Calculations on an O atom (neighbours Ga at 1.85 Å (which has 4 O), Ga at 1.88 Å (5 O), In at 2.27 Å (4 O); 2.61 Å from the defect) at an O vacancy (charge +1; the missing O was bonded to 2 In, 1 Ga and 1 Zn; nearest metals In at 2.0 Å, Zn at 2.2 Å, Ga at 2.3 Å, In at 2.8 Å and Zn at 3.2 Å) in a-InGaZnO4 with r2SCAN (remark: a learned potential made the glass; it may ionize in a larger cell; this form is never the stable one in HSE06) yield a site-projected s spin magnetisation (PAW sphere) of 0.009 electrons and a p contribution to the atom's net spin in its projector augmented-wave (PAW) sphere of 0.030 electrons.